Simulation summary

CaSi in Cmcm, randomly distributed substitutional Ca on Si sites, c = 6.2/100 per lattice site, or 12% relative to Si sites only; r2SCAN on PBEsol geometries (remark: many defects may have changed form on relaxing); estimated relative weight of Ca states in the Fermi-level PDOS 75 %; estimated relative weight of Si states in the Fermi-level PDOS 25 %